Computed values

HSE06 ΔSCF on r2SCAN geometries gives a vacancy of Ga next to interstitial H in zinc-blende GaSb (F-43m) (charge -2, atom: Sb with 3 Ga at 2.63 to 2.64 Å, 2.3 Å from the defect) (remark: such values missed their lab check, which had only other elements; one k-point can split like atoms by about 0.3 eV) a core-level Sb 3d binding-energy shift (relative to the perfect crystal) of -0.94 eV.